{"formula": "Lu3InS6", "sg": "R3, No. 146", "xc": "SevenNet-0 (machine-learned potential)", "remark": "without LO-TO splitting", "highest-frequency Γ mode without LO–TO splitting [cm-1]": 321}